Calculated properties

Ge3N [Cmmm] by LDA => calculated band gap E_g 0.0 eV
Mg2PbZnTe4 [Pm, No. 6], +0.5% strain applied along the [100] axis by HSE06 => calculated band gap E_g 1.3 eV
orthorhombic Cu2ZnGeS4, -0.8% strain applied along the [010] axis by r²SCAN => calculated band gap E_g 0.9 eV; vs expt.: unstrained Cu2ZnGeS4 (orthorhombic, Pmn21): band gap = 2.1 eV
HfSn2S4Se2 [P-3m1, No. 164] by r²SCAN => calculated band gap E_g 1.1 eV
GeBi2Se4 [I-4m2, No. 119] by r²SCAN => calculated band gap E_g 0.0 eV
Sc5PdAl4 [P4/mmm, No. 123], at the lattice parameters of Sc5PdGa4 by PBEsol => calculated band gap E_g 0.0 eV
HfZrTaS6 [P3m1, No. 156], at the lattice parameters of HfZrTaSe6 by HSE06+D3(BJ) => calculated band gap E_g 0.0 eV
Sb6S2Te7 [C2/m, No. 12] by r2SCAN+D3(BJ) (remark: doubtful: the gap is so narrow that the bands may be crossed or inverted) => calculated band gap E_g 0.1 eV